iron fluoride (FeF₃) (#12) by r2SCAN+U+rVV10 → hole DOS mass mdh 19 m_0, valence band effective density of states Nv at room temperature 2.1e+21 cm^-3, ΔE to next VB (same spin) 0.01 eV
Y(HSeO₃)(SeO₃)·2H₂O (#19) by r2SCAN+rVV10 → hole DOS mass mdh 7.2 m_0, valence band effective density of states Nv at room temperature 4.8e+20 cm^-3, ΔE(VB1–VB2) 0.00 eV